DFT results

Formula, Symmetry, Functional, Remark, Energy of formation [eV/atom]
Ba3Cu2Si4, C2/m, DFT-HSE06, doubtful: it includes the strain energy of another functional's geometry, -0.4
CdAg2SiTe4, "I-42m, No. 121", DFT-r2SCAN, -, -0.2